Computed values

Formula & Symmetry & Theory & Result \\
\hline
monoclinic Mo$_2$Se$_3$Te & Cm, No. 8 & r2SCAN+D3(BJ) & ρ 6.786 g cm⁻³; average nearest-neighbor distance 2.562 Å; a 12.06 Å; b lattice parameter 6.638 Å; lattice constant c 8.947 Å; cell angle beta (conventional cell) 130.5 deg \\
monoclinic In$_2$BP$_2$As & Cm, No. 8 & r²SCAN & V/N 21.0 A^3/atom \\
tetragonal CaPbTe$_2$ & P4/mmm, No. 123 & MACE-MPA-0 (machine-learned potential) & min. optical phonon freq. at Γ (imag. as negative) 32.33 cm-1 \\
CaNiO & P42/mmc & GGA-PBEsol & theoretical band-gap energy 0.00 eV \\